Task: estimate the PBE0-D3(BJ)//ωB97X-D3(BJ) result for the gas-phase EI fragmentation TeO(OH)₂ + e⁻ → [Te(OH)₂]⁺ + O + 2e⁻ (remark: not checked against measurements).
Answer: thermochemical threshold energy at 0 K 12.34 eV